Computed values

| compound | space group | method | V/N [Å³/atom] |
|---|---|---|---|
| Tl8PdNi3 | Pm-3m | MS-PBEl | 22.3 |